First-principles data

DFT (PBEsol) run on W₂CrMoO₁₂ (Amm2, #38) finished: average distance between Cr and its 5 nearest neighbours = 1.773 angstrom